| compound | symmetry | theory | result | observed |
|---|---|---|---|---|
| ReBr5 (rhenium bromide) | #2 | r2SCAN+rVV10 | Re spin moment magnitude (with SOC) 1.28 Bohr magnetons; total spin moment (SOC included) 1.94 μB per formula unit | - |
| NiTiVS4 (nickel titanium vanadium sulfide) | #8 | r2SCAN | elastic stiffness constant C44 68.4 GPa; elastic stiffness constant C55 59.1 GPa; elastic stiffness constant C66 39.7 GPa; elastic stiffness constant C15 -8.9 GPa; elastic stiffness constant C25 5.9 GPa; elastic stiffness constant C35 6.1 GPa | - |
| Bi2AuF12 | P-1 | r2SCAN+rVV10 | NN Bi–F separation 1.97 angstrom; NN Au–F separation 2.09 angstrom | - |
| SrAl5 | P6/mmm | r2SCAN | Sr-site V_zz 2.34 ×10²¹ V/m²; quadrupole asymmetry parameter for strontium 0.00; absolute value of eQV_zz/h at the strontium nucleus 17.3 MHz; highest NQR transition frequency for Sr 2.88 MHz | - |
| Au2ZrTe3 (gold zirconium telluride) | #12 | r2SCAN + spin-orbit coupling | hole-band spin splitting 0.00 meV; valence-band linear Rashba/Dresselhaus spin-splitting coefficient 0.00 eV Å; spin-splitting energy ΔE (CB) 0.00 meV; conduction-band spin-splitting coefficient α 0.00 eV Å | - |
| γ-Ag2WO4 | #227 | r2SCAN | formation energy relative to the convex hull 16 meV per atom; cohesive energy (E_coh) 4.98 eV atom⁻¹; crystal density 7.55 g cm⁻³; ΔH_f (incl. SOC) -1.384 eV atom⁻¹ | Ag2WO4 (high-temperature, Pnn2): density 7.88 g/cm³; Ag2WO4 (phase not stated): formation enthalpy -221.2 kcal/mol (298 K) |
| intermetallic LaMn6Al6 | #44 | r2SCAN | V/N 16.3 Å^3/atom | - |
| Na2BiInO4 | P2/m | r2SCAN shifted to the HSE06 gap | direct absorption edge (α = 1 μm⁻¹) 3.30 eV; calculated offset of the absorption onset above the band gap 0.45 eV; direct absorption edge (α = 10 μm⁻¹) 3.94 eV; absorption coefficient at 589 nm from direct transitions 0.00 per μm; ideal solar cell efficiency η (thickness L = 0.5 μm, direct absorption) 1.9 % | - |